| Crystal | Symmetry | Functional | Result |
|---|---|---|---|
| AgHg2InBr4 | P1 | r2SCAN+rVV10 | electron band mass 0.72 m0 |
| NiIrO4 | P2/c | r2SCAN+U | bulk modulus divided by modulus of rigidity 1.88; longitudinal speed of sound 5.87 km s⁻¹; transverse acoustic velocity 3.28 km s⁻¹; average speed of sound 3.65 km s⁻¹; Debye temperature 499 K; theoretical minimum κL 1.5 W/mK |
| Ba4InI2Br | P2/m, no. 10 | r2SCAN+rVV10 | Vzz at the In nucleus 15.0 ×10²¹ V/m²; In quadrupolar asymmetry parameter ηQ 0.22; In quadrupolar coupling constant CQ (absolute value) 279 MHz; highest-frequency In NQR line 46.3 MHz; Vzz at the Br nucleus -4.46 ×10²¹ V/m²; Br quadrupolar asymmetry parameter ηQ 0.67 |
| SrCu2S2 | I4/mmm | r2SCAN + spin-orbit coupling | r²SCAN bandgap including SOC 1.35 eV |